DFT results

Q: What does B3LYP give for Zn4CdTe5 (I-4m2, No. 119) (+1.5% biaxial strain in the (001) plane)?
A: The calculated minimum direct energy gap is 1.787 eV.